According to r2SCAN+U, tetragonal AlMoO4 [P-421m] has a heat of formation of -2.55 eV/atom.
According to r2SCAN+U, LiUOsO6 [P-31c] has a heat of formation of -2.27 eV/atom.
At the r2SCAN meta-GGA level, orthorhombic WMnFeB2 [Imm2] shows a heat of formation of -0.31 eV/atom.
According to r2SCAN meta-GGA, orthorhombic MgPt(CN)2 [Amm2] has a heat of formation of -0.24 eV/atom.
At the r2SCAN+rVV10 level, orthorhombic Ba2HfTe4 [Cmmm] shows a heat of formation of -1.50 eV/atom.
At the DFT (PBE) level, tetragonal TiTaNb [I4mm] shows a heat of formation of 0.06 eV/atom.
At the HSEsol level, monoclinic Y2CdSe4 [P2/m] shows a heat of formation of -1.67 eV/atom.
According to DFT (PBEsol), PbPdF6 [R-3] has a heat of formation of -1.73 eV/atom.
At the r2SCAN+rVV10 level, Ir2Se2BrCl [P3m1] shows a heat of formation of -0.43 eV/atom.
According to r2SCAN+U, orthorhombic Cs7Fe2F11 [Cmmm] has a heat of formation of -2.78 eV/atom.
At the r2SCAN+U level, rhombohedral TiVO3 [R-3] shows a heat of formation of -2.90 eV/atom.
According to r2SCAN+U, rhombohedral ScHf2V2F15 [R3c] has a heat of formation of -3.79 eV/atom.
According to r2SCAN meta-GGA, hexagonal Zr3WOs3Si2 [P-62m] has a heat of formation of -0.65 eV/atom.
At the r2SCAN+U+rVV10 level, trigonal NiMn12Cl26 [P-3] shows a heat of formation of -1.57 eV/atom.
According to vdW-DF-cx, monoclinic Ta3Te2Se4 [C2/m] has a heat of formation of -0.69 eV/atom.
At the r2SCAN+D3 level, NaSbTe2 [R-3m] shows a heat of formation of -0.54 eV/atom.
According to r2SCANh, orthorhombic LiZnAlAs2 [Fdd2] has a heat of formation of -0.61 eV/atom.
According to r2SCAN+rVV10, monoclinic Na3W2Br9 [Cm] has a heat of formation of -1.02 eV/atom.
According to DFT (PBE), NdPtSn [P-62m] has a heat of formation of -1.04 eV/atom.
According to r2SCAN meta-GGA, tetragonal RbLiZnBr4 [I-4] has a heat of formation of -1.50 eV/atom.
According to r2SCAN+rVV10, hexagonal RbTiI3 [P63/mmc] has a heat of formation of -1.24 eV/atom.
According to r2SCAN meta-GGA, ScPdZnSi2 [I-4m2] has a heat of formation of -0.65 eV/atom.
At the r2SCAN meta-GGA level, tetragonal Lu2Co7Pd5 [I4/mmm] shows a heat of formation of -0.43 eV/atom.
At the r2SCAN meta-GGA level, Bi2MgTiO6 [R3] shows a heat of formation of -2.25 eV/atom.
According to r2SCAN meta-GGA, triclinic Cs6Tl2Pb3Sn4 [P1] (non-spin-polarized) has a heat of formation of -0.33 eV/atom.
At the DFT (PBE) level, triclinic AgBi2F12 [P-1] shows a heat of formation of -1.68 eV/atom.
According to r2SCAN meta-GGA, rhombohedral CuCrTe2 [R3m] has a heat of formation of -0.30 eV/atom.
At the r2SCAN meta-GGA level, Th3Ir2CuGa3 [P-62m] shows a heat of formation of -0.82 eV/atom.
At the r2SCAN meta-GGA level, hexagonal Pa3RhPt2P3 [P-6m2] shows a heat of formation of -1.27 eV/atom.
At the DFT (PBE) level, orthorhombic AcPt [Pnma] shows a heat of formation of -1.13 eV/atom.
According to r2SCAN meta-GGA, SrAgSn [P63/mmc] has a heat of formation of -0.51 eV/atom.
According to r2SCAN meta-GGA, HfMoTe2S2 [P3m1] has a heat of formation of -1.05 eV/atom.